Ti2ZrBa3O9 (No. 25), +2.25% shear, axes [100] and [010] / r2SCAN (remark: doubtful: the cell may not be fully relaxed) / electron effective mass 0.81 m_e
CsRbCl2 (P4/mmm), +1% biaxial strain in the (001) plane / PBE / electron effective mass 0.37 m_e
Ti2ZrHfO8 (No. 12) / LAK / electron effective mass 1.01 m_e
GeSe2 (No. 72), at the lattice parameters of SiSe2 / PBE+D3(BJ) / electron effective mass 0.39 m_e
AlGa2P3 (No. 119) / PBEsol (remark: doubtful) / electron effective mass 0.35 m_e
In2YN3 (No. 164) / r2SCAN / electron effective mass 0.15 m_e
GaGe2SbS5, nanosheet / RPBE / electron effective mass 0.63 m_e
AlScIn2N4 (No. 160) / PBE / electron effective mass 0.38 m_e
WMgSr2O6 (No. 87), -2.4% biaxial strain parallel to (001) / GLLB-SC (remark: doubtful) / electron effective mass 1.84 m_e
Al2ZnSiO6 (No. 164) / PBE+D3(BJ) / electron effective mass 0.43 m_e
Al3Ga2P2As3 (No. 160) / PBE / electron effective mass 0.11 m_e
ordered MgS0.2Te0.8 (No. 139) / PBE / electron effective mass 0.24 m_e
CdSiO3 (No. 31), at the lattice parameters of ZnSiO3 / PBE / electron effective mass 0.44 m_e
ZrSc2PbO6 (No. 155), under 16 GPa pressure / r2SCAN / electron effective mass 0.68 m_e
Ga3AlAs4 (R3m) / PBE / electron effective mass 0.02 m_e
B2NP (No. 25), under 0.5 GPa pressure / mBJ / electron effective mass 0.83 m_e